Calculated properties

Formula & Space group & expt. & Method & Remark & Result \\
\hline
TiPt$_{12}$Sn$_3$ & P4/mmm, tetragonal & - & r2SCAN & metallic, and in good metals electrons carry most of the heat & bulk over shear modulus 3.21; longitudinal sound speed 4.26 km/s; transverse sound speed 2.00 km/s; mean sound speed 2.25 km/s; Debye temperature 266 K; minimum lattice thermal conductivity 0.72 W/(m K) \\
YNi$_5$Sn$_2$ & Immm, orthorhombic & - & r2SCAN & - & nearest neighbours (Ni–Ni) 2.39 Å; nearest neighbours (Ni–Sn) 2.52 Å; nearest neighbours (Y–Ni) 2.99 Å \\
Mo$_2$Fe$_5$SiB$_2$ & P4/mbm, tetragonal & - & r2SCAN & - & field gradient Vzz (B) 0.07 ×10²¹ V/m²; field gradient's asymmetry (B) 0.15; quadrupole coupling size (B) 0.068 MHz; highest NQR line (B) 0.034 MHz \\
C$_4$H$_8$N$_2$NiO$_6$ & P2$_1$/c, monoclinic & - & HSE06 & - & calculated band gap 5.65 eV \\
NbVCl6 & P-31m & - & r²SCAN+U+rVV10 & - & magnetisation 0.12 T \\
CeAu2In & Fm-3m & - & r2SCAN & - & colour CIELAB (L*) 79; colour CIELAB (a*) -3; colour CIELAB (b*) 13; colour CIELAB (C*) 14 \\
Cs$_2$TlTiBr$_6$ & P$\bar{1}$, triclinic & - & r²SCAN+U+rVV10 & - & magnetic moment 0.10 μB/atom \\
C$_{13}$H$_{14}$Cl$_2$N$_2$O$_2$RuS & P$\bar{1}$, triclinic & - & r²SCAN+rVV10 & - & energy above hull 301 meV/atom; cohesive energy 4.76 eV/atom; density 1.85 g/cm³ \\
InSn$_2$Br$_5$ & I4/mcm, tetragonal & - & HSE06 & - & calculated band gap 2.80 eV \\
Ni$_3$CuGa$_2$ & P4/mmm, tetragonal & - & r2SCAN & - & states at the Fermi level 0.47 per eV per atom \\
C6H15AgF6N3P & P-1 & - & r²SCAN+rVV10 & - & gap slope with pressure 35.2 meV/GPa; calculated gap slope with log volume -0.65 eV; calculated least direct gap slope with log volume -0.65 eV; hydrostatic bulk modulus 18.4 GPa \\
K$_2$LaBiO$_4$ & P2/m, monoclinic & - & r²SCAN shifted to the HSE06 gap + spin-orbit coupling & - & refractive index at long wavelengths 2.10; electronic permittivity 4.42; refractive index at 589 nm 2.20; birefringence at long wavelengths 0.163; birefringence at 589 nm 0.188; onset of direct absorption at 1 per μm 2.99 eV \\
Ba$_2$GaTe$_4$ & P2$_1$/m, monoclinic & - & r²SCAN+rVV10 & - & elastic constant (C11) 43.2 GPa; elastic constant (C12) 14.7 GPa; elastic constant (C13) 21.7 GPa; elastic constant (C22) 78.0 GPa; elastic constant (C23) 15.9 GPa; elastic constant (C33) 46.5 GPa \\
TlCaCeBr$_6$ & P$\bar{3}$1c, trigonal & - & r²SCAN+U & - & sizes of spin moments (with spin-orbit coupling, Ce) 1.00 μB; net spin moment (with spin-orbit coupling) 0.99 μB per formula unit \\
Magnéli phase V$_4$O$_7$ & - & Debye temperature = 729 K & r²SCAN+U & - & bulk over shear modulus 2.35; longitudinal sound speed 8.51 km/s; transverse sound speed 4.44 km/s; mean sound speed 4.96 km/s; Debye temperature 682 K; minimum lattice thermal conductivity 2.1 W/(m K) \\
Cu$_6$SnWS$_8$ & P$\bar{4}$m2, tetragonal & - & r2SCAN & - & colour CIELAB (L*) 67; colour CIELAB (a*) -2; colour CIELAB (b*) -2; colour CIELAB (C*) 3 \\
Cs2Ho2PaS6 & C2/m & - & r²SCAN+rVV10 & - & distance to the next valence band of its spin 2.30 eV; distance to the valence top of the other spin 2.30 eV \\
ThCr2Si2-type PrNi2As2 & I4/mmm & - & r2SCAN & - & mean Bader basin volume (Pr) 19.8 Å³; mean Bader basin volume (Ni) 12.8 Å³; mean Bader basin volume (As) 19.5 Å³ \\
PbLu$_2$Br$_2$ & R$\bar{3}$m, rhombohedral & - & r²SCAN+rVV10 & - & volume 29.8 Å³/atom \\
BiCo3O8 & P21 & - & r²SCAN+U & - & electrons per atom (filled shells, Bi 6s) 1.2; band centre from the valence band top (filled shells, Bi 6s) -9.02 eV; electrons per atom (filled shells, Bi 6p) 1.0; band centre from the valence band top (filled shells, Bi 6p) -4.37 eV; electrons per atom (filled shells, Co 3d) 7.0; band centre from the valence band top (filled shells, Co 3d) -3.07 eV \\
RhPt$_2$Sn$_4$ & C2/m, monoclinic & - & r2SCAN & - & nearest neighbours (Rh–Sn) 2.67 Å; nearest neighbours (Pt–Sn) 2.70 Å \\
Eu$_2$AlSbO$_7$ & Imma, orthorhombic & - & r2SCAN & - & other spins edge below the valence band top 0.54 eV; other spins edge above the conduction band bottom 3.12 eV \\
Lu$_6$WO$_{12}$ & R$\bar{3}$, rhombohedral & - & r2SCAN & - & mean Bader charge (Lu) 2.21 e; mean Bader charge (W) 3.17 e; mean Bader charge (O) -1.37 e \\
LaMn$_3$Rh$_4$O$_{12}$ & Im$\bar{3}$, cubic & - & r²SCAN+U shifted to the HSE06 gap & - & refractive index at long wavelengths 2.66; electronic permittivity 7.09; refractive index at 589 nm 2.88; onset of direct absorption at 1 per μm 2.49 eV; calculated onset above band gap 0.14 eV; onset of direct absorption at 10 per μm 3.18 eV \\
La2Co2Ni15 & R-3m & - & r2SCAN & - & field gradient Vzz (La) 6.66 ×10²¹ V/m²; field gradient's asymmetry (La) 0.00; quadrupole coupling size (La) 33.2 MHz; highest NQR line (La) 7.11 MHz; field gradient Vzz (Co) -0.24 ×10²¹ V/m²; field gradient's asymmetry (Co) 0.00 \\
KGaCr$_2$O$_8$ & C2/m, monoclinic & - & r2SCAN & - & electron mass (at 5° from a) 2.8 m_e; electron mass (along b) 2.8 m_e; electron mass (at 5° from the normal to the ab plane) 12 m_e \\
BaIr$_2$Ga$_2$B & P4/mmm, tetragonal & - & r2SCAN & - & bulk modulus 94 GPa \\
NbFeNi$_2$ & I4/mmm, tetragonal & - & r2SCAN & - & colour CIELAB (L*) 80; colour CIELAB (a*) -1; colour CIELAB (b*) 0.00; colour CIELAB (C*) 1 \\
BaMg$_2$Sn$_2$ & P4/nmm, tetragonal & - & r2SCAN & - & electrons per atom (filled shells, Ba 5p) 6.0; band centre from the Fermi level (filled shells, Ba 5p) -13.98 eV; electrons per atom (filled shells, Sn 5s) 1.7; band centre from the Fermi level (filled shells, Sn 5s) -7.18 eV; electrons per atom (filled shells, Sn 5p) 4.0; band centre from the Fermi level (filled shells, Sn 5p) -1.94 eV \\
BaZn$_2$F$_6$ & C2/m, monoclinic & - & r2SCAN & - & gap slope with pressure 23.8 meV/GPa; calculated gap slope with log volume -1.27 eV; calculated least direct gap slope with log volume -1.83 eV; hydrostatic bulk modulus 53.3 GPa \\
C$_8$H$_{12}$CaN$_2$O$_8$ & P2$_1$/c, monoclinic & - & r²SCAN+rVV10 & - & electron mass (along b) 2.2 m_e; electron mass (along a) 3.0 m_e \\
Li4Ce3YSe8 & R-3m & - & r2SCAN & - & electron mass (in the ab plane) 0.91 m_e; electron mass (along c) 0.83 m_e \\